HfO2: polar orthorhombic HfO2 with 1 Sr and 2 H added, and 1 Hf and 1 O removed, in charge state +1, structure 857c56 by PBEsol => energy from the start 0.49 eV
Si: the Si(001) surface with 4 O and 1 H added, structure b4300e by PBEsol => energy from the start -6.56 eV
ZrO2: monoclinic ZrO2 with 2 Al and 1 Cl added, and 2 Zr removed, in charge state −1, structure 5378ed by PBEsol => energy from the start 0.12 eV
Al2O3: α-Al2O3 with 1 Al and 1 H added, in charge state +2, structure a1f9c6 by PBEsol => energy from the start 1.36 eV
BN: monolayer hexagonal BN with 1 C and 1 O added, and 3 B removed, structure 629a8d by PBEsol => energy from the start -4.56 eV
SiC: 4H-SiC with 1 C and 1 N added, and 2 Si removed, structure 52bc2d by PBEsol => energy from the start -0.21 eV
configuration 012012 of the AlN defect in the +1 charge state, with 1 Al and 2 N removed and 1 C inserted by PBEsol => energy from the start -1.11 eV
TiN: the TiN(001) surface with 1 O and 2 H added, and 1 Ti removed, structure e525e0 by PBEsol => energy from the start -0.36 eV
SiO2: α-quartz with 1 C, 2 O and 1 H added, and 1 Si removed, in charge state +1, structure 43ee50 by PBEsol => energy from the start -1.16 eV
MoS2: monolayer MoS2 with 1 Mo, 1 N and 2 O added, and 2 S removed, structure 503f42 by PBEsol => energy from the start -0.99 eV